Formula & Method & Remark & Energy barrier for migration along [1-10] of the pair formed by In on an Ir site and an Ir vacancy [eV] & Energy barrier for migration along [33-2] of the pair formed by In on an Ir site and an Ir vacancy [eV] \\
\hline
In diffusion along the Σ11 (113)[1-10] symmetric tilt grain boundary in fcc Ir & DFT-r2SCAN & this method missed its lab check & 2.13 & 3.05 \\